DFT results

SevenNet-0 (machine-learned potential) run on LuSc₃In₂F₁₄ (lutetium scandium indium fluoride) [Imm2] finished: bulk modulus = 71 GPa
N12 run on Hf₅FeSb₂ (hafnium iron antimonide) [C2/c], Mo_Fe center, 1 out of 4 finished: substitution energy = 0.80 eV
MACE-MPA-0 (machine-learned potential) run on MnGaGe [I4/mmm] finished: lowest optical phonon at the zone centre (negative if imaginary) = 97.75 cm⁻¹
PET-OMAD-S+D3(BJ) (machine-learned potential) run on InGa7Te4S4 [P3m1], I substituting for Te (site 2 of 4), 1 in 12 finished: substitution energy = 0.01 eV
DFT-r2SCAN run on MgScRuIrZn₂ [P1] finished: density = 8.947 g/cm³, mean distance to the nearest neighbour = 2.654 Å, lattice constant a = 5.385 Å, lattice constant b = 5.385 Å, lattice constant c = 6.811 Å, mean distance from Mg to its 12 nearest neighbours = 2.820 Å
v2-sregTM run on MnCr₂S₄ (manganese thiochromite) [P-1], neutral v_Cr center, 28 atoms/cell (remark: doubtful: the moment doesn't fit the electron count, so bands are partly filled on this k-mesh) finished: net spin moment of the cell = 2.371 μB, largest spin moment on one atom = 3.684 μB
DFT-HSE06 run on NbRu₂RhAl₂ intermetallic [P4mm], (110) slab, 8.6 Å thick film finished: density of states within about 0.2 eV of the Fermi level = 0.410 states/eV per atom
DFT-HSE06 run on Y₂IrPt₃Al₄ intermetallic [P-4m2], neutral v_Y center, relative to the pure elements, supercell of 40 atoms (remark: doubtful: it includes the strain energy of another functional's geometry) finished: defect formation energy = 4.37 eV
SG4 run on YCoGe2 [Cmcm], (100) surface, 8.2 Å film finished: calculated band gap = 0.00 eV
r2SCAN+D4 run on AgGa₂AsSe₂ [I-4m2], (100) slab, 8.0 Å thick film finished: surface energy = 0.59 J/m2
DFT-r2SCAN run on Ca₄Cu intermetallic [Cc], Zn_Cu center, 1 out of 6 finished: lattice constant a = 9.682 Å, lattice constant b = 9.687 Å, lattice constant c = 7.391 Å, mean distance from the doped site to its 8 nearest neighbours = 3.224 Å, change in volume per atom = 0.773 %
DFT-r2SCAN run on CoRhF₆ (cobalt rhodium fluoride) [R-3] finished: energy of formation = -1.98 eV/atom
DFT (LDA) run on ZrMnGe₂ (zirconium manganese germanide) [P4/nmm] finished: calculated band gap = 0.00 eV
PBEsol+DMFT run on Co₂Ni₂Ru₃ intermetallic [Cm] finished: largest lasting moment of a d shell in the paramagnet = 0.609 μB, largest instantaneous moment of a d shell = 1.599 μB, mass enhancement of the quasiparticles = 1.720
DFT-HSE06 run on YSc₂InN₄ (yttrium scandium indium nitride) [P2/m], neutral In_Y center, relative to the pure elements, supercell of 32 atoms (remark: doubtful: it includes the strain energy of another functional's geometry) finished: defect formation energy = 4.25 eV
DFT-HSE06 run on ordered In₀.₂Ga₀.₈As [I-4m2], (100) slab, 4.1 Å thick film finished: calculated band gap = 1.98 eV; vs observed: In0.2Ga0.8As (alloy, F-43m): band gap 1.13 eV (film, 300 K, direct, epitaxial single crystal on (100) GaAs, n = 1e17 to 1e18 cm-3, electroreflectance)